Ca2YNbO6 [P21/c] was studied in hybrid DFT (HSE06), where its computed min. direct gap equals 5.11 eV and its computed E$_g$^SOC equals 5.03 eV.
Within GW (G0W0@r2SCAN), Sr$_2$Zn$_2$Sb$_2$O [No. 194] is found to have a computed min. direct gap of 1.85 eV, a renormalisation factor Z at the valence-band maximum of 0.78, a spectral weight of the quasiparticle peak at the CBM of 0.79, a computed E$_g$^SOC of 1.14 eV and a computed minimum vertical band gap in the presence of SOC of 1.65 eV.
Within hybrid DFT (HSE06), CsPbLaO$_3$ [No. 11] is found to have a computed min. direct gap of 3.82 eV, a computed E$_g$^SOC of 3.65 eV and a computed minimum vertical band gap in the presence of SOC of 3.71 eV.
Au(O$_2$)F [No. 20] was studied in hybrid DFT (HSE06), where its computed min. direct gap equals 2.25 eV, its computed E$_g$^SOC equals 1.82 eV and its computed minimum vertical band gap in the presence of SOC equals 2.17 eV.
Within hybrid DFT (HSE06), CsPrSiTe$_4$ [No. 11] (remark: 4f levels left out) is found to have a computed min. direct gap of 1.78 eV, a computed E$_g$^SOC of 1.46 eV and a computed minimum vertical band gap in the presence of SOC of 1.63 eV.
Within DFT (r2SCAN), Sr3MgRu2O9 [P-3m1] is found to have a computed min. direct gap of 1.29 eV.
Within hybrid DFT (HSE06), FrYbMnSe$_3$ [No. 63] is found to have a computed min. direct gap of 1.10 eV.
CsPdCr$_2$O$_8$ [No. 147] was studied in DFT (r2SCAN), where its computed min. direct gap equals 0.68 eV.
CsVIO$_6$ [No. 149] was studied in DFT (r2SCAN), where its computed min. direct gap equals 1.07 eV and its computed E$_g$^SOC equals 0.97 eV.
Within hybrid DFT (HSE06), Li$_2$AgHgF$_6$ [No. 1] is found to have a computed min. direct gap of 2.92 eV and a computed E$_g$^SOC of 2.80 eV.
C$_{16}$H$_{22}$O$_{10}$Pb$_2$ [No. 2] was studied in hybrid DFT (HSE06), where its computed min. direct gap equals 4.55 eV, its computed E$_g$^SOC equals 4.14 eV and its computed minimum vertical band gap in the presence of SOC equals 4.16 eV.
LiHgPd2F8 [C2/m] was studied in hybrid DFT (HSE06), where its computed min. direct gap equals 0.48 eV.
TlHg$_2$AlBr$_4$ [No. 1] was studied in hybrid DFT (HSE06), where its computed min. direct gap equals 2.73 eV, its computed E$_g$^SOC equals 2.35 eV and its computed minimum vertical band gap in the presence of SOC equals 2.49 eV.
RbHgBrF$_2$ [No. 11] was studied in hybrid DFT (HSE06), where its computed min. direct gap equals 3.72 eV, its computed E$_g$^SOC equals 3.63 eV and its computed minimum vertical band gap in the presence of SOC equals 3.66 eV.
Rb3TiCl6 [C2/c] was studied in hybrid DFT (HSE06), where its computed min. direct gap equals 2.86 eV.
Within r2SCAN+U, KVF$_4$ [No. 33] is found to have a computed min. direct gap of 1.86 eV.